Compound & System & Method & Remark & O 1s XPS binding energy shift (initial-state approximation) referenced to the mean of all O sites in the defect-free film [eV] & O 1s binding energy shift in the initial-state approximation, relative to the same atom without the defect [eV] \\
\hline
am-InGaZnO$_{4}$ & O atom (bonded to 2 In, 1 Ga and 1 Zn; 3.01 Å from the defect) at interstitial H (charge -1; as H on metal; nearest metals Zn at 1.6 Å, Ga at 1.7 Å, Zn at 3.0 Å, Zn at 3.2 Å and Ga at 3.3 Å) & DFT-r2SCAN & not checked against measurements; a learned potential made the glass; usually not the lowest form at this charge; without the cell's charged background, about 0.2 eV higher per unit of positive charge; with the core hole its sign may differ & 0.27 & -0.10 \\